Simulation summary

Calculations on a Br_Se center (next to 4 Ca and 1 Sn) in Ca₂SnSe₄ (space group Pbam, no. 55) (1 of 16 replaced) with r2SCAN yield a substitution energy of -0.6 eV.
Calculations on a Sb_Mo center in CsMo₃S₃ (space group P6₃/m, no. 176) (1 of 12 replaced) with PBEsol yield a substitution energy of 3.6 eV.
Calculations on Au substituting for Zn (site 1 of 2) in SrAg6Zn6 (space group C2/m) (1 in 12) with PBEsol yield a substitution energy of -0.4 eV.
Calculations on a Ti_Ta center in ditantalum silicide (Ta₂Si) (space group I4/mcm, no. 140) (1 of 16 replaced) with MS-PBEl (remark: doubtful: it includes the strain energy of another functional's geometry) yield a substitution energy of -0.4 eV.